Relaxed structures from a DFT study of interstitial Zn at the As core of the Lomer edge dislocation in GaAs (F-43m)

They can include metastable forms and reference structures, such as a clean host or a free molecule. Learned potentials proposed many of the starting structures, and made any amorphous part.

The defect in the dipole's cell (As280Ga280Zn, charge -3, net moment 1 μB), relaxed in r2SCAN:
561
Lattice="19.9079 -20.1493 -2.0116 19.9108 20.1493 1.9971 0 0 16.0337" pbc="T T T"
As 30.581 -4.973 -0.09
Ga 19.968 -17.996 -0.005
As 22.06 -16.559 -0.007
As 18.099 -16.493 -0.002
Ga 24.442 -12.281 -0.007
Ga 16.547 -12.154 -0.003
Ga 20.455 -12.241 -0.004
Ga 12.631 -11.997 -0.001
As 26.513 -10.888 -0.008
As 18.533 -10.761 -0.003
As 22.463 -10.806 -0.004
As 10.617 -10.687 0.001
As 14.637 -10.69 -0.001
Ga 8.637 -6.685 0.002
Ga 12.6 -6.685 0
Ga 16.498 -6.572 -0.001
Ga 20.371 -6.478 -0.001
Ga 24.4 -6.459 0.002
Ga 28.531 -6.386 -0.024
Ga 32.585 -6.418 -0.015
As 10.618 -5.371 0
As 6.734 -5.232 0.001
As 14.503 -5.232 -0.001
As 18.349 -5.042 -0.002
As 22.31 -5.027 -0.003
As 26.362 -4.973 0.01
As 34.718 -4.979 -0.026
Ga 9.399 -1.244 0
Ga 11.829 -1.245 0
Ga 5.57 -0.821 0.001
Ga 15.652 -0.821 -0.001
Ga 1.571 -0.734 0.003
Ga 19.637 -0.731 0.003
Ga 23.631 -0.677 0.01
Ga 33.344 -0.651 -0.034
Ga 37.367 -0.687 -0.015
Ga 27.441 -0.498 0.089
Zn 30.613 -3.398 1.84
As 19.568 -19.399 1.996
Ga 18.312 -15.084 2
Ga 22.27 -15.137 1.998
As 20.345 -13.661 2
As 24.354 -13.736 1.997
As 16.475 -13.53 2.001
Ga 18.534 -9.367 2.002
Ga 22.468 -9.359 2.001
Ga 26.516 -9.391 1.997
Ga 30.531 -9.39 1.991
Ga 10.618 -9.345 2.005
Ga 14.628 -9.345 2.003
As 8.61 -8.027 2.006
As 12.625 -8.027 2.004
As 16.577 -7.942 2.004
As 20.471 -7.904 2.003
As 24.47 -7.927 2.003
As 28.509 -7.881 1.991
Ga 10.616 -4.037 2.004
Ga 6.848 -3.869 2.005
Ga 14.383 -3.87 2.004
Ga 18.147 -3.627 2.002
Ga 22.103 -3.59 1.999
Ga 26.192 -3.481 2.002
Ga 34.85 -3.504 1.976
As 8.793 -2.519 2.004
As 12.437 -2.519 2.004
As 5.131 -2.215 2.004
As 16.098 -2.214 2.002
As 20.019 -2.14 2.002
As 24.007 -2.104 1.999
As 37.026 -2.114 1.981
As 28.129 -1.977 1.978
As 32.883 -2.023 1.964
Ga 8.192 1.912 2.004
Ga 13.033 1.913 2.003
Ga 4.07 2.104 2.007
Ga 17.149 2.108 2.005
Ga 21.151 2.161 2.014
Ga 35.961 2.218 1.992
Ga 32.253 2.641 1.985
Ga 28.777 2.651 1.987
As 10.613 3.11 2.002
As 6.252 3.471 2.004
As 14.97 3.473 2.002
As 19.064 3.595 2.006
As 22.985 3.706 2.032
As 26.756 3.927 2.012
As 34.278 3.912 1.994
As 30.519 4.248 1.994
Ga 8.607 7.726 2.001
Ga 12.63 7.724 2
Ga 16.703 7.864 2.003
Ga 20.683 7.917 2.005
Ga 24.593 8.001 2.006
Ga 28.512 8.154 2
As 10.62 9.243 2
As 14.636 9.254 2.002
As 18.677 9.346 2.001
As 22.609 9.393 2.002
As 26.506 9.46 2.001
Ga 24.651 13.577 2
Ga 16.763 13.684 2.001
Ga 20.782 13.669 2.001
As 18.844 15.119 1.995
As 22.8 15.107 1.998
Ga 25.014 2.295 2.07
As 30.524 -4.832 3.904
Ga 19.961 -18.001 3.999
As 22.055 -16.563 3.999
As 18.094 -16.496 4
Ga 24.442 -12.281 4
Ga 16.546 -12.154 4.006
Ga 20.455 -12.241 4.004
Ga 12.63 -11.999 4.008
As 26.513 -10.888 3.998
As 18.532 -10.762 4.006
As 22.463 -10.806 4.005
As 10.618 -10.685 4.011
As 14.636 -10.691 4.007
Ga 8.635 -6.683 4.01
Ga 12.599 -6.683 4.008
Ga 16.5 -6.571 4.008
Ga 20.375 -6.475 4.006
Ga 24.398 -6.456 4.004
Ga 28.515 -6.356 3.987
Ga 32.536 -6.364 3.984
As 10.617 -5.37 4.008
As 6.73 -5.231 4.009
As 14.504 -5.232 4.008
As 18.353 -5.041 4.006
As 22.318 -5.024 4.004
As 26.364 -4.968 3.997
As 34.686 -4.977 3.979
Ga 9.399 -1.243 4.008
Ga 11.832 -1.243 4.008
Ga 5.56 -0.823 4.008
Ga 15.668 -0.822 4.007
Ga 1.55 -0.739 4.009
Ga 19.675 -0.736 4.008
Ga 23.71 -0.689 4.008
Ga 37.33 -0.698 3.988
Ga 27.742 -0.633 3.985
Ga 33.269 -0.646 3.957
As 7.756 0.528 4.007
As 13.472 0.529 4.005
As 3.689 0.698 4.009
As 17.536 0.701 4.006
As 21.562 0.756 4.01
As 35.455 0.836 3.993
As 25.566 0.866 4.026
As 29.263 1.315 4
As 31.761 1.308 3.994
Ga 10.615 4.638 4.007
Ga 6.413 4.915 4.008
Ga 14.816 4.916 4.007
Ga 18.866 5.014 4.012
Ga 22.804 5.097 4.033
Ga 26.678 5.296 4.013
Ga 34.371 5.284 3.997
Ga 30.525 5.547 3.999
As 8.586 6.216 4.006
As 12.644 6.216 4.005
As 16.784 6.411 4.008
As 20.778 6.507 4.017
As 24.661 6.629 4.012
As 28.52 6.824 4.006
As 32.533 6.818 4
Ga 14.641 10.741 4.014
Ga 18.678 10.79 4.006
Ga 22.612 10.785 4.008
Ga 26.519 10.805 4.006
As 12.656 12.246 4.011
As 16.678 12.217 4.003
As 20.675 12.245 4.005
As 24.569 12.208 4.005
Ga 22.993 16.523 4.001
Ga 19.032 16.556 3.997
As 21.114 18.005 4.001
Ga 30.524 -3.417 5.945
As 19.569 -19.4 6.002
Ga 18.313 -15.084 6.002
Ga 22.27 -15.139 6.002
As 20.345 -13.662 6.006
As 24.353 -13.738 6.002
As 16.474 -13.532 6.009
Ga 18.535 -9.365 6.009
Ga 22.469 -9.358 6.009
Ga 26.512 -9.389 5.998
Ga 30.525 -9.391 5.995
Ga 10.618 -9.343 6.014
Ga 14.628 -9.345 6.011
As 8.61 -8.025 6.014
As 12.626 -8.026 6.013
As 16.578 -7.942 6.011
As 20.473 -7.902 6.01
As 24.471 -7.922 6.008
As 28.508 -7.874 5.989
Ga 10.617 -4.036 6.012
Ga 6.845 -3.868 6.013
Ga 14.389 -3.868 6.012
Ga 18.162 -3.625 6.011
Ga 22.135 -3.591 6.009
Ga 26.236 -3.519 6.007
Ga 34.817 -3.525 5.985
As 8.793 -2.519 6.012
As 12.441 -2.52 6.012
As 5.124 -2.216 6.013
As 16.108 -2.216 6.01
As 20.043 -2.143 6.011
As 24.057 -2.112 6.012
As 36.995 -2.118 5.993
As 28.213 -2.011 6.008
As 32.833 -2.022 5.98
Ga 8.191 1.911 6.011
Ga 13.04 1.91 6.01
Ga 4.066 2.102 6.013
Ga 17.164 2.103 6.01
Ga 21.178 2.152 6.015
Ga 25.085 2.227 6.027
Ga 35.951 2.21 5.995
Ga 32.254 2.645 5.999
Ga 28.786 2.65 6.005
As 10.615 3.106 6.009
As 6.251 3.469 6.011
As 14.979 3.469 6.008
As 19.084 3.585 6.011
As 23.035 3.668 6.02
As 26.766 3.922 6.015
As 34.277 3.912 6.001
As 30.523 4.252 6.006
Ga 8.606 7.724 6.009
Ga 12.627 7.722 6.009
Ga 16.704 7.86 6.013
Ga 20.68 7.922 6.018
Ga 24.597 8.003 6.015
Ga 28.516 8.154 6.011
As 10.617 9.243 6.006
As 14.635 9.248 6.012
As 18.674 9.348 6.011
As 22.61 9.393 6.012
As 26.509 9.461 6.011
Ga 24.645 13.58 6.008
Ga 16.748 13.687 6.002
Ga 20.769 13.674 6.007
As 18.824 15.122 6.003
As 22.79 15.108 6.006
Ga 19.971 -17.997 8.003
As 22.062 -16.561 8.006
As 18.105 -16.49 8.004
Ga 24.441 -12.282 8.005
Ga 16.547 -12.154 8.012
Ga 20.455 -12.242 8.011
Ga 12.631 -11.998 8.017
As 26.512 -10.888 8
As 18.533 -10.761 8.013
As 22.464 -10.805 8.012
As 10.618 -10.686 8.018
As 14.637 -10.691 8.015
Ga 8.635 -6.683 8.018
Ga 12.601 -6.683 8.016
Ga 16.502 -6.57 8.015
Ga 20.377 -6.475 8.014
Ga 24.396 -6.459 8.015
Ga 28.489 -6.38 7.998
Ga 32.57 -6.39 7.989
As 10.618 -5.369 8.017
As 6.731 -5.23 8.017
As 14.505 -5.231 8.016
As 18.356 -5.04 8.015
As 22.321 -5.024 8.016
As 26.366 -4.967 8.023
As 34.691 -4.977 7.997
As 30.53 -4.862 7.985
Ga 9.401 -1.243 8.015
Ga 11.834 -1.243 8.016
Ga 5.561 -0.823 8.016
Ga 15.673 -0.823 8.014
Ga 1.552 -0.739 8.016
Ga 19.683 -0.737 8.015
Ga 23.726 -0.695 8.019
Ga 37.33 -0.699 7.998
Ga 27.787 -0.646 8.037
Ga 33.264 -0.645 7.995
As 7.757 0.528 8.015
As 13.476 0.528 8.014
As 3.691 0.699 8.016
As 17.542 0.7 8.013
As 21.575 0.751 8.017
As 25.594 0.847 8.023
As 35.456 0.836 7.996
As 29.274 1.319 8.017
As 31.769 1.315 8.011
Ga 10.616 4.635 8.012
Ga 6.412 4.914 8.014
Ga 14.82 4.912 8.012
Ga 18.875 5.007 8.013
Ga 22.822 5.078 8.016
Ga 26.682 5.29 8.019
Ga 34.369 5.281 8.007
Ga 30.528 5.545 8.013
As 8.586 6.214 8.011
As 12.645 6.212 8.01
As 16.793 6.401 8.01
As 20.792 6.494 8.014
As 24.666 6.624 8.017
As 28.522 6.82 8.015
As 32.534 6.818 8.009
Ga 14.634 10.753 8.005
Ga 18.673 10.794 8.012
Ga 22.609 10.788 8.014
Ga 26.517 10.807 8.013
As 16.671 12.224 8.007
As 20.67 12.248 8.011
As 24.567 12.21 8.012
As 12.637 12.267 7.995
Ga 22.982 16.523 8.01
Ga 19.01 16.555 8.008
As 21.099 18.003 8.01
As 19.595 -19.392 10.009
Ga 18.313 -15.085 10.012
Ga 22.271 -15.138 10.011
As 20.346 -13.662 10.014
As 24.354 -13.736 10.009
As 16.476 -13.53 10.017
Ga 18.535 -9.367 10.017
Ga 22.469 -9.358 10.018
Ga 26.507 -9.398 10.003
Ga 10.618 -9.345 10.022
Ga 14.629 -9.345 10.019
As 8.611 -8.027 10.022
As 12.626 -8.027 10.02
As 16.578 -7.942 10.018
As 20.472 -7.903 10.017
As 24.472 -7.922 10.02
As 28.505 -7.89 10
Ga 10.618 -4.036 10.021
Ga 6.849 -3.868 10.021
Ga 14.388 -3.869 10.02
Ga 18.158 -3.625 10.02
Ga 22.124 -3.591 10.023
Ga 26.222 -3.507 10.036
Ga 34.846 -3.523 10.008
Ga 30.547 -3.379 10.015
As 8.795 -2.518 10.02
As 12.441 -2.519 10.02
As 5.131 -2.215 10.021
As 16.105 -2.215 10.02
As 20.036 -2.141 10.021
As 24.041 -2.112 10.028
As 37.019 -2.116 10.004
As 32.88 -2.009 10.011
Ga 8.194 1.911 10.018
Ga 13.039 1.91 10.017
Ga 4.072 2.104 10.019
Ga 17.161 2.104 10.015
Ga 21.172 2.153 10.017
Ga 25.072 2.239 10.01
Ga 35.968 2.222 9.992
Ga 28.792 2.648 10.032
Ga 32.257 2.636 10.03
As 10.616 3.107 10.016
As 6.254 3.47 10.018
As 14.978 3.469 10.016
As 19.08 3.587 10.018
As 23.027 3.673 10.016
As 26.769 3.918 10.022
As 34.279 3.909 10.012
As 30.529 4.249 10.02
Ga 8.605 7.723 10.014
Ga 12.629 7.72 10.011
Ga 16.708 7.857 10.007
Ga 20.686 7.914 10.014
Ga 24.596 8.001 10.018
Ga 28.514 8.154 10.017
As 10.617 9.242 10.009
As 14.639 9.244 9.998
As 18.679 9.343 10.012
As 22.61 9.392 10.016
As 26.508 9.46 10.016
Ga 24.645 13.581 10.016
Ga 16.753 13.684 10.012
Ga 20.771 13.674 10.015
As 18.825 15.122 10.014
As 22.79 15.109 10.015
As 28.185 -1.993 10.072
As 30.592 -5.02 11.908
Ga 19.972 -17.995 12.017
As 22.063 -16.558 12.016
As 18.104 -16.49 12.017
Ga 24.441 -12.283 12.014
Ga 16.547 -12.154 12.021
Ga 20.455 -12.242 12.02
Ga 12.632 -11.998 12.025
As 26.512 -10.89 12.01
As 18.533 -10.761 12.021
As 22.463 -10.806 12.021
As 10.617 -10.688 12.026
As 14.638 -10.691 12.023
Ga 8.638 -6.685 12.026
Ga 12.601 -6.685 12.024
Ga 16.5 -6.572 12.022
Ga 20.373 -6.477 12.022
Ga 24.4 -6.456 12.028
Ga 32.633 -6.452 11.981
Ga 28.487 -6.41 12.016
As 10.619 -5.37 12.025
As 6.735 -5.232 12.025
As 14.504 -5.232 12.024
As 18.352 -5.041 12.024
As 22.314 -5.024 12.028
As 26.365 -4.959 12.048
As 34.73 -4.988 12.01
Ga 9.402 -1.243 12.023
Ga 11.833 -1.244 12.024
Ga 5.572 -0.821 12.023
Ga 15.662 -0.822 12.022
Ga 1.574 -0.735 12.022
Ga 19.66 -0.733 12.022
Ga 23.681 -0.688 12.027
Ga 37.374 -0.692 12.003
Ga 27.659 -0.565 12.049
Ga 33.374 -0.623 12.011
As 7.763 0.531 12.023
As 13.47 0.531 12.022
As 3.705 0.702 12.024
As 17.527 0.704 12.021
As 21.546 0.76 12.026
As 25.518 0.89 12.021
As 35.509 0.857 11.997
As 29.27 1.309 12.036
As 31.78 1.285 12.031
Ga 10.615 4.637 12.019
Ga 6.413 4.914 12.022
Ga 14.818 4.914 12.018
Ga 18.868 5.012 12.019
Ga 22.815 5.083 12.018
Ga 26.676 5.291 12.024
Ga 34.373 5.283 12.015
Ga 30.525 5.55 12.022
As 8.586 6.216 12.019
As 12.646 6.214 12.017
As 16.786 6.41 12.017
As 20.786 6.498 12.019
As 24.662 6.626 12.022
As 28.518 6.821 12.021
As 32.535 6.818 12.018
Ga 10.624 10.747 12.015
Ga 14.655 10.726 11.997
Ga 18.683 10.785 12.015
Ga 22.613 10.784 12.019
Ga 26.519 10.805 12.02
As 12.667 12.227 11.986
As 16.683 12.213 12.011
As 20.677 12.245 12.017
As 24.57 12.208 12.019
Ga 22.991 16.523 12.019
Ga 19.028 16.554 12.02
As 21.112 18.006 12.018
Ga 30.73 -3.49 13.826
As 19.592 -19.391 14.023
Ga 18.312 -15.086 14.025
Ga 22.271 -15.137 14.022
As 20.344 -13.662 14.025
As 24.355 -13.735 14.021
As 16.475 -13.531 14.026
Ga 18.534 -9.366 14.026
Ga 22.468 -9.358 14.026
Ga 26.507 -9.402 14.017
Ga 10.618 -9.345 14.03
Ga 14.628 -9.345 14.028
As 8.61 -8.027 14.031
As 12.625 -8.027 14.028
As 16.578 -7.942 14.027
As 20.471 -7.903 14.027
As 24.472 -7.926 14.028
As 28.506 -7.905 14.018
Ga 10.619 -4.037 14.029
Ga 6.859 -3.871 14.03
Ga 14.379 -3.871 14.028
Ga 18.13 -3.628 14.028
Ga 22.057 -3.59 14.031
Ga 35.013 -3.513 14.01
As 8.8 -2.519 14.028
As 12.437 -2.519 14.029
As 5.15 -2.213 14.029
As 16.088 -2.212 14.028
As 19.992 -2.135 14.031
As 23.943 -2.101 14.039
As 37.131 -2.108 14.011
As 33.112 -2.029 13.977
Ga 8.194 1.913 14.028
Ga 13.033 1.913 14.026
Ga 4.073 2.105 14.03
Ga 17.15 2.108 14.025
Ga 21.153 2.162 14.027
Ga 35.966 2.223 14.016
Ga 25.041 2.272 14.024
Ga 32.251 2.643 14.028
Ga 28.784 2.651 14.041
As 10.614 3.111 14.026
As 6.254 3.472 14.028
As 14.971 3.473 14.025
As 19.066 3.595 14.027
As 23.002 3.689 14.027
As 26.762 3.924 14.03
As 34.278 3.911 14.018
As 30.521 4.253 14.025
Ga 8.605 7.722 14.023
Ga 12.632 7.72 14.021
Ga 16.706 7.861 14.021
Ga 20.685 7.914 14.025
Ga 24.594 8 14.027
Ga 28.512 8.152 14.026
As 10.62 9.238 14.019
As 14.638 9.25 14.015
As 18.679 9.344 14.023
As 22.609 9.392 14.025
As 26.506 9.46 14.025
Ga 24.652 13.577 14.023
Ga 16.775 13.674 14.016
Ga 20.784 13.669 14.021
As 18.846 15.12 14.024
As 22.801 15.108 14.023
Ga 26.081 -3.5 14.064
As 27.823 -1.818 14.123
Ga 30.144 -1.785 15.477
As 7.762 0.531 16.033
As 13.463 0.532 16.032
As 3.703 0.702 16.036
As 17.513 0.707 16.032
As 21.513 0.769 16.038
As 35.493 0.853 16.02
As 29.232 1.286 16.029
As 31.77 1.291 16.02
Ga 10.615 4.639 16.03
Ga 6.413 4.915 16.033
Ga 14.816 4.916 16.03
Ga 18.864 5.015 16.033
Ga 22.812 5.087 16.039
Ga 26.672 5.291 16.037
Ga 34.371 5.282 16.023
Ga 30.525 5.551 16.028
As 8.586 6.217 16.03
As 12.645 6.217 16.029
As 16.783 6.413 16.03
As 20.783 6.5 16.033
As 24.66 6.628 16.034
As 28.515 6.82 16.031
As 32.534 6.819 16.026
Ga 10.629 10.747 16.023
Ga 14.651 10.735 16.023
Ga 18.681 10.789 16.028
Ga 22.613 10.785 16.03
Ga 26.518 10.805 16.03
As 12.665 12.234 16.02
As 16.682 12.218 16.027
As 20.677 12.246 16.028
As 24.57 12.209 16.028
Ga 23.023 16.521 16.027
Ga 19.104 16.552 16.028
As 21.16 18.01 16.026
As 25.397 0.975 16.089
